Computed values

Within r2SCAN, ScCuSi (P-62m) is found to have a ΔH_f of -0.71 eV atom⁻¹.
Within rev-vdW-DF2, Pb2MgI6 (P-31m) is found to have a hole effective mass (harmonic mean over directions) of 0.659 m0.
Ca2AgAlTe4 (I-42m) was studied in PET-OMAD-S (machine-learned potential), where its mean atomic volume equals 36.1 Å^3/atom.
Within rVV10, HfZrTiSe6 (P312) (at 1 GPa) (remark: without LO-TO splitting) is found to have a highest optical phonon frequency at Γ of 245 cm^-1.
Within GAM, Ba2Zn2AsSbF2 (P4mm) (-0.5% uniaxial strain along [100]) is found to have a mean atomic volume of 24.3 Å^3/atom.
B3 BeSe ((111) biaxial strain, ε = +1.2%) was studied in PBEsol, where its mean atomic volume equals 17.1 Å^3/atom.
Within HSE06, ordered Mg0.5Hg0.5Te (Pmn2_1) (2 GPa) is found to have an a-axis length of 4.553 Å, a cell length b of 9.038 Å, a lattice parameter c of 6.406 Å, a calculated density of 6.048 g/cm^3, an average distance from each atom to its closest neighbor of 2.763 Å and a shortest bond length from Hg to its first coordination sphere of 2.797 Å.
TaVCu6Zn4 (I4/mmm) (20 GPa) was studied in HSE06 (remark: doubtful: it relaxed to a cell whose proportions differ from the given one's by over 8%), where its mean atomic volume equals 11.8 Å^3/atom.
CuAuSn (I4/mmm) ((001) biaxial strain, ε = +0.5%) was studied in LDA, where its density of states within about 0.2 eV of the Fermi energy equals 0.304 states/eV per atom.
TiTeSe (Cm) was studied in HSE12+SOC (remark: doubtful: it includes the strain energy of another functional's geometry), where its enthalpy of mixing ΔH_mix from the P-3m1 end members TiTe2 and TiSe2 equals 8.358 meV per atom.
Within r2SCAN, ordered Cd0.5Mg0.5Te (P4/mmm) is found to have a density of states within about 0.2 eV of the Fermi energy of 0.275 states/eV per atom and a mean Fermi velocity ⟨v_F⟩ of 3.628 10⁵ m/s.
Rb2PbZnF6 (Fm-3m) was studied in HSE06, where its calculated band gap E_g equals 5.47 eV.
Within HSE06, Sr4MnCuO6 (C2/m) is found to have a compression modulus of 90 GPa.
Within PBEsol, GaBNP (P3m1) is found to have a mean atomic volume of 11.7 Å^3/atom.
Within PBEsol, Mn8B3C (P422) is found to have a ΔH_f of -0.36 eV atom⁻¹.
Within r2SCAN, Ba2LaNbO6 (R-3) (ε_biax = +1.6% in the (0001) plane, all other strains zero) is found to have a static k value of 72.5. Experiment gives unstrained BaLa0.5Nb0.5O3 (alloy) a static permittivity of 45 (ceramic, microwave frequency).
Within PBEsol, Ti3MoSi2 (Fmm2) (-1% uniaxial strain along [010]) is found to have a lowest Γ-point phonon frequency excluding acoustic modes (imaginary reported as negative) of 162.8 cm^-1.
Mg2ZnSTe2 (Imm2) was studied in r2SCAN, where its static k value equals 8.5.
Within r2SCAN, Ba4AsSbBr2 (P2/m) is found to have a calculated density of 4.591 g/cm^3, an average distance from each atom to its closest neighbor of 3.366 Å, an a-axis length of 8.355 Å, a cell length b of 4.901 Å, a lattice parameter c of 8.506 Å and a β (conventional cell) of 109.9 degrees.
Within AM05, MnCo4Tl2In (Pmmm) is found to have a net magnetic moment μ of 0.73 Bohr magnetons per atom.
Ag2Cu2TiTe4 (I-42m) was studied in r2SCAN0, where its mean atomic volume equals 26.8 Å^3/atom.
Ca3BiBrCl2 (P4/mmm) was studied in PET-OMAD-S (machine-learned potential), where its mean atomic volume equals 30.7 Å^3/atom.
Within HSE06, HfZr2VN4 (P3m1) is found to have a mean atomic volume of 10.9 Å^3/atom.
Within HSE06, Ga2AlNSb2 (Imm2) is found to have a mean atomic volume of 21.2 Å^3/atom.
Within r2SCAN, MgPbP2O8 (C2/m) is found to have an average nearest-neighbor distance at the 6-coordinate Pb site of 2.182 Å.
Within HSE06, MgZr3N (Pmmm) (uniaxially strained by -3.6% along [100]) is found to have a mean atomic volume of 18.6 Å^3/atom.
HfFeIrZn (F-43m) (lattice fixed to that of TiFeIrZn) was studied in PBEsol+SOC, where its net magnetic moment μ equals 0.17 Bohr magnetons per atom.
Ta2Nb2AsN3 (Pmm2) was studied in WC, where its density of states within about 0.2 eV of the Fermi energy equals 0.108 states/eV per atom.
Within LDA, InGa3PBi3 (Pmm2) is found to have a calculated band gap E_g of 0.00 eV.
Within r2SCAN, Ba2SnS4 (Ama2) is found to have a hole effective mass (harmonic mean over directions) of 0.867 m0.
Mg3RhGa2 (Immm) was studied in MS-PBEl, where its ΔH_f equals -0.36 eV atom⁻¹.
Within RPA@r2SCAN, CaAl2Ge2O8 (P-3) is found to have a ΔH_f of -2.73 eV atom⁻¹.